{"formula": "amorphous In-Ga mixed oxide with a molar In-to-Ga ratio of 1:2", "case": "24 In atoms, undefected host, quenched structure no. 5", "xc": "r2SCAN", "remark": "not checked against measurements; a learned potential made the glass", "mean initial-state In 1s binding-energy shift (of the 15 bonded to 5 O, relative to the mean of all) [eV]": 0.05, "mean initial-state In 1s binding-energy shift (of the 9 bonded to 6 O, relative to the mean of all) [eV]": -0.08}
{"formula": "amorphous In-Ga-Zn oxide (In:Ga:Zn = 1:4:1)", "case": "12 In atoms, defect-free, quenched sample 7", "xc": "r2SCAN", "remark": "not checked against measurements; a learned potential made the glass", "mean initial-state In 1s binding-energy shift (of the 6 bonded to 5 O, relative to the mean of all) [eV]": -0.04, "mean initial-state In 1s binding-energy shift (of the 6 bonded to 6 O, relative to the mean of all) [eV]": 0.04}